{"formula": "KCaNb2O6", "sg": "Cmmm", "case": "(130) surface", "xc": "r2SCAN+rVV10", "surface energy [J/m^2]": 1.33}
{"formula": "Sn5Te6", "sg": "C2/m, #12", "case": "elements: metals", "xc": "r²SCAN", "lowest formation energy of an A_B + B_A antisite defect pair [eV]": 1.34}